{"formula": "Ta₂Ti₄CN₂", "sg": "#5", "xc": "HSE06", "remark": "doubtful: it includes the strain energy of another functional's geometry", "formation energy [eV/atom]": -1.1}
{"formula": "ScPt₂Ag", "sg": "#123", "xc": "PBEsol", "formation energy [eV/atom]": -0.7}
{"formula": "Y5SbP4", "sg": "Immm", "xc": "AM05", "remark": "doubtful: it includes the strain energy of another functional's geometry", "formation energy [eV/atom]": -1.5}
{"formula": "CuGeAsSe", "sg": "#160", "xc": "HSE06", "formation energy [eV/atom]": -0.2}
{"formula": "Y2C electride", "sg": "R-3m", "xc": "RPA@r²SCAN", "formation energy [eV/atom]": -0.4}
{"formula": "CaH₄O₂BrCl", "sg": "#44", "xc": "HSE06", "formation energy [eV/atom]": -1.5}
{"formula": "SrHg₂Sn₂", "sg": "#139", "xc": "HSE06", "formation energy [eV/atom]": -0.3}
{"formula": "RbNaZnF₆", "sg": "#149", "xc": "PET-MAD-S 1.6 (machine-learned potential)", "formation energy [eV/atom]": -2.1}
{"formula": "Cs₂AsF₅", "sg": "#107", "xc": "PET-MAD-S 1.6 (machine-learned potential)", "formation energy [eV/atom]": -2.7}
{"formula": "ScRhCuMg", "sg": "#216", "xc": "OFR2", "formation energy [eV/atom]": -0.5}
{"formula": "RbAg₂YCl₆", "sg": "#148", "xc": "PBEsol", "formation energy [eV/atom]": -1.5}
{"formula": "La₄Sb₂S₃", "sg": "#164", "xc": "r²SCAN+D3(BJ)", "formation energy [eV/atom]": -2.0}